Simulation summary

Si in place of one Sc atom 2.6 Å below the Al/Sc-terminated Al3Sc(111) surface / rev-vdW-DF2 (remark: this method missed its lab check on pure metals) / substitutional energy of Si at the Sc site (μ_Si and μ_Sc from the pure solids): 2.72 eV / E_segr from a like site at 4.9 Å depth to this site (negative if exothermic): -0.38 eV
Zn in place of one Si atom 4.4 Å below the Co/Si-terminated CoSi(100) surface / rev-vdW-DF2 (remark: this method missed its lab check on pure metals; the clean slab may be magnetic) / substitutional energy of Zn at the Si site (μ_Zn and μ_Si from the pure solids): 1.19 eV
substitutional Hf at the Ir site 0.3 Å below the Al/Ir-terminated IrAl(110) surface / r2SCAN+rVV10 on rescaled rev-vdW-DF2 geometries (remark: the same calculation in rev-vdW-DF2 missed its lab check on pure metals) / substitutional energy of Hf at the Ir site (μ_Hf and μ_Ir from the pure solids): 0.24 eV / E_segr from a like site at 4.4 Å depth to this site (negative if exothermic): -2.03 eV
Cl in place of one Ir atom 3.8 Å below the Ir(100) surface / rev-vdW-DF2 (remark: this method missed its lab check on pure metals; the real surface reconstructs, unlike this one) / energy to replace one iridium atom with chlorine, referred to gaseous HCl less half a molecule of H2 and to solid iridium: 4.86 eV
Si in place of one Ru atom 4.2 Å below the Ru/Si-terminated CsCl-type RuSi(110) surface / RPBE on rescaled rev-vdW-DF2 geometries (remark: the same calculation in rev-vdW-DF2 missed its lab check on pure metals) / substitutional energy of Si at the Ru site (μ_Si and μ_Ru from the pure solids): 3.34 eV
substitutional sulfur impurity on a host site 0.7 Å below the stepped (211) face of rhodium, S displaced from the lattice site after relaxation / rev-vdW-DF2 (remark: this method missed its lab check on pure metals; metastable, as a structure with a displaced host atom lies over 1 eV lower) / incorporation energy of S in place of Rh (vs. gaseous H2S less H2 for S, crystalline Rh for the removed atom): -0.92 eV
substitutional magnesium impurity on a host site 0.7 Å below the stepped (321) face of molybdenum / rev-vdW-DF2 (remark: this method missed its lab check on pure metals) / substitutional energy of Mg at the Mo site (μ_Mg and μ_Mo from the pure solids): -0.45 eV / E_segr from a like site at 4.0 Å depth to this site (negative if exothermic): -1.23 eV
Ni-terminated δ-Ni2Si(100) with Sn substituted for one first-layer Ni atom, b < a < c setting / RPBE on rescaled rev-vdW-DF2 geometries (remark: the same calculation in rev-vdW-DF2 missed its lab check on pure metals; the clean slab may be magnetic) / substitution energy (Sn taken from solid α-Sn, Ni returned to ferromagnetic solid Ni): -0.42 eV
Ag in place of one Al atom in the top plane of the Al-terminated RuAl(100) surface / BEEF-vdW on rescaled rev-vdW-DF2 geometries (remark: the same calculation in rev-vdW-DF2 missed its lab check on pure metals) / substitutional energy of Ag at the Al site (μ_Ag and μ_Al from the pure solids): 1.23 eV / E_segr from a like site at 5.8 Å depth to this site (negative if exothermic): -2.35 eV
Ga-substituted Al3Ta(110) (Al-terminated, one Al → Ga, site depth 5.3 Å) / RPBE on rescaled rev-vdW-DF2 geometries (remark: the same calculation in rev-vdW-DF2 missed its lab check on pure metals) / substitutional incorporation energy (Ga source: gaseous GaH3 minus 3/2 H2, Al sink: crystalline Al): -0.92 eV
I substituting for one Co atom at a depth of 3.8 Å in Co/Si-terminated CoSi2(110) / BEEF-vdW on rescaled rev-vdW-DF2 geometries (remark: the same calculation in rev-vdW-DF2 missed its lab check on pure metals) / substitutional defect formation energy E_f (I source: gaseous HI − ½ H2, Co sink: ferromagnetic solid Co): 5.09 eV
substitutional F at the Ta site 3.3 Å below the Si-terminated TaSi2(10-12) surface, F displaced from the lattice site after relaxation / r2SCAN+rVV10 on rescaled rev-vdW-DF2 geometries (remark: the same calculation in rev-vdW-DF2 missed its lab check on pure metals; a host atom moved far off its site; metastable, as the impurity lies lower away from the site) / energy to replace one tantalum atom with fluorine, referred to gaseous HF less half a molecule of H2 and to solid tantalum: 4.32 eV / E_segr from a like site at 4.2 Å depth to this site (negative if exothermic): -0.20 eV
substitutional Br at the Si site 0.3 Å below the Ni/Si-terminated NiSi(111) surface, b < a < c setting, Br relaxes off-site / rev-vdW-DF2 (remark: this method missed its lab check on pure metals) / energy to replace one silicon atom with bromine, referred to gaseous HBr less half a molecule of H2 and to solid silicon: -0.29 eV / E_segr from a like site at 4.9 Å depth to this site (negative if exothermic): -3.30 eV
single Br dopant replacing a host atom 2.3 Å under the Pt(111) surface / RPBE on rescaled rev-vdW-DF2 geometries (remark: the same calculation in rev-vdW-DF2 missed its lab check on pure metals) / energy to replace one platinum atom with bromine, referred to gaseous HBr less half a molecule of H2 and to solid platinum: 3.15 eV / E_segr from a like site at 4.6 Å depth to this site (negative if exothermic): -0.31 eV
Sb_Ti defect 1.8 Å beneath the Si-terminated (111) surface of C54-TiSi2, indexed with a < b < c, Sb off-site after relaxation / rev-vdW-DF2 (remark: this method missed its lab check on pure metals; the clean surface is partly reconstructed) / substitutional incorporation energy (Sb source: gaseous SbH3 minus 3/2 H2, Ti sink: crystalline Ti): 1.34 eV / E_segr from a like site at 4.7 Å depth to this site (negative if exothermic): -2.19 eV
Mg substituting for one W atom at a depth of 5.1 Å in Si-terminated tetragonal WSi2(112) / RPBE on rescaled rev-vdW-DF2 geometries (remark: the same calculation in rev-vdW-DF2 missed its lab check on pure metals) / substitutional energy of Mg at the W site (μ_Mg and μ_W from the pure solids): 2.25 eV